Within r²SCAN, GeSb₂Te₄ [I4̄m2] is found to have a V/N of 31.8 Å3/atom.